Calculated properties

At the HSE06@PBE level, a 2D sheet of ordered GeS₁.₅Se₀.₅ (remark: doubtful: the step to a band edge, which was taken from another method's bands, may not hold here) shows an IP of 6.2 eV.